Ca2Sb2O2Se3 in C2/m, mobile holes (h⁺) | r2SCAN + spin-orbit coupling (remark: The undoped crystal's own electrons and holes change the coefficient by 10 μV/K or more up to 10¹⁸ per cm³ at 600 K and up to 10¹⁹ at 900 K, and the second set's often at heavier doping and lower temperature too. Those values hang on the gap, and on giving electrons and holes the same relaxation time. r2SCAN usually makes a gap too narrow. HSE06 gives these bands a gap of 0.63 eV) | Seebeck coefficient at 600 K (doping 1e+18 per cm³) 278 μV/K | Seebeck coefficient at 600 K (doping 1e+19 per cm³) 268 μV/K | Seebeck coefficient at 600 K (doping 1e+20 per cm³) 117 μV/K
CsCu2Sc3Te6 in C2/m, mobile holes (h⁺) | r2SCAN + spin-orbit coupling (remark: The undoped crystal's own electrons and holes change the coefficient by 10 μV/K or more up to 10¹⁹ per cm³ at 300 K, up to 10¹⁹ at 600 K and up to 10²⁰ at 900 K, and the second set's often at heavier doping and lower temperature too. Those values hang on the gap, and on giving electrons and holes the same relaxation time. r2SCAN usually makes a gap too narrow. HSE06 gives these bands a gap of 0.47 eV) | Seebeck coefficient at 600 K (doping 1e+18 per cm³) 30 μV/K | Seebeck coefficient at 600 K (doping 1e+19 per cm³) 69 μV/K | Seebeck coefficient at 600 K (doping 1e+20 per cm³) 96 μV/K